With r²SCAN, we obtain for ZrO$_2$ (P4$_2$/nmc) (remark: doubtful: it includes the strain energy of another functional's geometry) an E − E$_{fluorite}$ of -28.40 meV atom⁻¹.
Calculations on rutile HfO$_2$ with MS2 (remark: doubtful: it includes the strain energy of another functional's geometry) yield an E − E$_{fluorite}$ of -15.80 meV atom⁻¹.